Computed values

[full matrix elements in PBEsol, on HSE06's bands] Al2BeSiP4 in Pc, carriers: holes: hole mobility from full matrix elements = 200 cm²/(V s)